Calculated properties

RhTaO4 (I41md) by r²SCAN -> compression modulus 249 GPa
NiPd2 (P-3m1) by r²SCAN -> calculated E$_{g}$ 0.0 eV
MgNb$_{2}$N$_{4}$ (#46) by r²SCAN+rVV10 -> V/N 12 Å³ per atom
Ca$_{2}$OSe (#59) by r²SCAN -> formation energy per atom -2.7 eV per atom